DFT (PBE) predicts that an atomically thin sheet of molybdic anhydride has an E$_{vac}$ − E$_{VBM}$ of 8.49 eV.
WC gives a sheet of WMoO6 (+2% uniaxial strain in its plane, at right angles to a shortest lattice vector) (remark: doubtful) an E$_{vac}$ − E$_{VBM}$ of 8.89 eV.
MS2 predicts that an atomically thin sheet of Bi$_{3}$SbTe$_{6}$ (+1.6% biaxial strain in its plane) has an E$_{vac}$ − E$_{VBM}$ of 5.39 eV.
DFT-LDA predicts that an atomically thin sheet of HfSSe (+0.5% biaxial strain in its plane) (remark: doubtful) has an E$_{vac}$ − E$_{VBM}$ of 5.83 eV.
DFT (r2SCAN) predicts that an atomically thin sheet of PtSn$_{3}$S$_{8}$ has an E$_{vac}$ − E$_{VBM}$ of 6.80 eV.
HSE06@PBE gives an atomically thin sheet of indium(II) selenide (-0.75% biaxial strain in its plane) an E$_{vac}$ − E$_{VBM}$ of 6.42 eV.
DFT (PBEsol) predicts that an atomically thin sheet of Al$_{2}$NCl (+3% biaxial strain in its plane) has an E$_{vac}$ − E$_{VBM}$ of 5.37 eV.
DFT-LDA predicts that an atomically thin sheet of WSSe (remark: doubtful) has an E$_{vac}$ − E$_{VBM}$ of 6.03 eV.
HSE06@PBE predicts that an atomically thin sheet of gallium monoselenide has an E$_{vac}$ − E$_{VBM}$ of 6.24 eV.
AM05 gives an atomically thin sheet of ScAsSe$_{2}$Te (remark: doubtful) an E$_{vac}$ − E$_{VBM}$ of 4.55 eV.
HSE06@PBE gives an atomically thin sheet of ordered W$_{0.5}$Mo$_{0.5}$STe (+2% biaxial strain in its plane) an E$_{vac}$ − E$_{VBM}$ of 5.22 eV.
DFT (PBE) predicts that a sheet of AlIn4GaTe3Se3 (-1.5% biaxial strain in its plane) (remark: doubtful) has an E$_{vac}$ − E$_{VBM}$ of 5.52 eV.
DFT (PBE) gives a sheet of GeSe (+1.6% uniaxial strain in its plane, at right angles to a shortest lattice vector, other dimensions held) (remark: doubtful) an E$_{vac}$ − E$_{VBM}$ of 6.04 eV.
TPSS predicts that an atomically thin sheet of stannic sulfide (+2% biaxial strain in its plane) has an E$_{vac}$ − E$_{VBM}$ of 7.01 eV.
HSE06+D3(BJ) gives a sheet of GeAsSe (+1% biaxial strain in its plane) an E$_{vac}$ − E$_{VBM}$ of 6.24 eV.
r2SCAN+D3(BJ) gives an atomically thin sheet of diantimony tritelluride an E$_{vac}$ − E$_{VBM}$ of 5.08 eV.